| formula | space group | method | net spin moment [Bohr magnetons per atom] |
|---|---|---|---|
| tetragonal NbBa₂O₄ | I4/mmm, No. 139 | r²SCAN+rVV10 | 0.00 |